rSCAN predicts that SrPtAl (No. 189) has a density of states N(E) averaged over approximately EF ± 0.2 eV of 0.448 states/eV per atom. SCAN gives CaPtSi (No. 129) a density of states N(E) averaged over approximately EF ± 0.2 eV of 0.509 states/eV per atom.